{"formula": "aqueous cleavage of the Hf-N bond of Hf(NH2)3-NHHf(NH2)3 (a cluster model of a nitrogen-rich nitride of Hf) by acid hydrolysis with H3O⁺", "case": "1 M etchant, +3 explicit H2O, hydrolytic cleavage", "xc": "ωB97M-V/C-PCM//B3LYP-D4", "remark": "this method missed its lab check; the metal has fewer neighbors than in many solids, so may react far more easily than its film; the metal may hold too few waters; ωB97M-V's barriers on metals are below measured ones; forms with a further bridge, which can be much lower, were left out", "effective activation Gibbs energy at 25 °C (maximum rise above the lowest preceding minimum, reactants included) [kJ mol⁻¹]": 33.8, "log10 of the reaction rate per bond in 1/s from the Eyring equation at 25 °C with 1 M etchant": 6.9}
{"formula": "GaSb", "sg": "F-43m, cubic", "case": "extrinsic-type stacking fault on the (111) plane, image separation of 57 Å", "xc": "TASK on r²SCAN geometries", "remark": "not checked against measurements; a shift away from the gap comes only from the repetition", "calculated bandgap narrowing [eV]": 0.007, "ΔE_VBM (E_VBM minus that of the perfect crystal) [eV]": 0.017, "conduction band offset relative to the perfect crystal (positive upward) [eV]": 0.011}